Simulation summary

formula	symmetry	system	method	result	experimental value
Pu2Ga	P6_3/mmc	-	r2SCAN	incompressibility 57 GPa	-
La4Ga2O9 cuspidine	-	Ta_Ga defect	the study of a defect in HSE06 (with r2SCAN's lattice and size correction)	donor level below the CBM (HSE06) 1.36 eV; HSE06 defect acceptor level above the VBM 4.48 eV; ionisation energy of the defect's deepest level with respect to the nearer band edge (HSE06) 1.36 eV	-
Gd2W3O12 (gadolinium tungstate)	Pbcn	-	r2SCAN	E_f -2.8 eV/atom	Gd2W3O12 (C2/c): formation enthalpy -4607 kJ/mol (298 K)
MgIn2O4 (magnesium indate)	P4_122	-	r2SCAN	crystal density 6.05 g/cm³; ΔE vs. competing phases 27 meV per atom; E_coh 4.69 eV/atom	-